DFT results

Al3Zr (space group I4/mmm), free-standing 0.48 nm diameter [110] nanowire, D023 structure, 6 atoms per repeat, as Al4Zr2 / r2SCAN (remark: this method missed its lab check on elements' work functions; magnetic here, unlike the bulk, perhaps spuriously) / workfunction ϕ: 3.95 eV
Nb (space group Im-3m), free-standing 1.17 nm thick (110) film, 5 atomic layers, with 6.4 N atoms/nm² adsorbed in an ordered layer on the top face / RPBE on rescaled r2SCAN geometries (remark: this method missed its lab check on elements' work functions) / WF (avg. of top and bottom faces): 4.39 eV